With r2SCAN-L, we obtain for monoclinic WInO₄ (P2₁/c, No. 14) (under uniaxial strain of -3.6% in the [100] direction, other dimensions fixed) a density of states within about 0.4 eV of the Fermi level of 0.398 states/eV per atom.